Hf2ZrSi3N8 in P1, #1
functional: DFT (PBEsol)
formation energy per atom: -1.22 eV/atom

wurtzite BP
functional: WC
formation energy per atom: -0.44 eV/atom
experiment: BP (cubic, F-43m): formation enthalpy -29 kcal/mol (295 K, from violet phosphorus)

Sr3ZrRuO7 in I4mm, #107, under an applied pressure of 4 GPa
functional: hybrid DFT (HSE06)
maximum atom-resolved spin moment: 1.210 Bohr magnetons

Na3AuO in Pm-3m, #221
functional: LDA (VWN)
theoretical VBM–CBM gap: 1.00 eV

W3MoS8 in P-6m2, #187, +2.25% biaxial strain parallel to (0001)
functional: PBE+D3(BJ)
average electron effective mass: 0.63 mₑ

Al2PSb in R3m
functional: DFT (PBEsol)
atomic volume: 25.1 A^3/atom

SnSi3 in P3m1, +0.8% biaxial strain in the (0001) plane
functional: revPBE
energy relative to the unstrained structure: 1.471 meV atom⁻¹
average in-plane stress (σxx + σyy)/2 (tensile > 0): 1.194 GPa

ThAu in Cmcm, #63
functional: DFT (r2SCAN)
formation energy per atom: -0.68 eV/atom